First-principles data

| formula | space group | functional | result |
|---|---|---|---|
| Ba₃U₄O₁₂ | C2/m, no. 12 | r2SCAN+U | effective mass of electrons 4.90 m_e |
| Sc2Mn4Co3C3 | C2/c | r2SCAN | average Bader volume of Sc 9.9 Å^3; average Bader volume of Mn 10.1 Å^3; average Bader volume of Co 15.6 Å^3; average Bader volume of C 10.3 Å^3 |
| modified spinel dimagnesium silicate | - | r2SCAN | 3p-projected electron count per Si site in the occupied bands 0.9; centroid of the occupied Si 3p PDOS (E_VBM = 0) -4.55 eV; 2p-projected electron count per O site in the occupied bands 5.3; centroid of the occupied O 2p PDOS (E_VBM = 0) -2.59 eV |
| La₂Co₄InGe₃ | P-4m2, no. 115 | r2SCAN | B_0 87 GPa |
| Nd₂Zn₅Pb | Cmcm, no. 63 | r2SCAN | interband imaginary permittivity ε″ at 0.5 eV 65; interband imaginary permittivity ε″ at 0.75 eV 42; interband imaginary permittivity ε″ at 1 eV 34; interband imaginary permittivity ε″ at 1.25 eV 31; interband imaginary permittivity ε″ at 1.5 eV 27; interband imaginary permittivity ε″ at 2 eV 18 |
| Ag3Au2Sn | Fddd | r2SCAN | absorption cross section per particle volume (C_abs/V) for a small sphere immersed in water, 400 to 700 nm 20 μm²/μm³; absorption cross section per particle volume (C_abs/V) for a small sphere immersed in water, 700 to 1350 nm 2.6 μm²/μm³ |
| Ta₆CrFe₅ | Cmmm, no. 65 | r2SCAN | ρλ figure of merit along the worst transport axis 15.6 ×10⁻¹⁶ Ω m²; transport spin polarization 20 % |
| Ca₄SiI₄ | C2/m, no. 12 | r2SCAN+rVV10 | m_h* (∥ b) 0.32 m_e; hole eff. mass (9° from a) 10 m_e; effective hole mass along a direction tilted 9° from the normal to the a–b plane 18 m_e |
| clinokurchatovite (CaMgB₂O₅) | - | r2SCAN | band-gap shift per unit pressure 70.4 meV/GPa; calculated band gap volume deformation potential -7.46 eV; calculated change in the smallest direct energy gap per unit volumetric strain -7.46 eV; bulk modulus under hydrostatic loading 106 GPa |
| C7H6N2 | P21 | r2SCAN+rVV10 | calculated VBM–CBM gap 3.5 eV |
| PbOs₂O₂Cl₆ | Immm, no. 71 | r2SCAN+rVV10 shifted to the HSE06 gap | RI at 589 nm (along a) 7.12; refractive index along the b axis at 589 nm 2.36; index of refraction for c-polarized light (589 nm) 2.18 |
| Pt3Cu3Zn2 | Pmmm | r2SCAN | average interband ε₂ between 800 and 2500 nm 31 |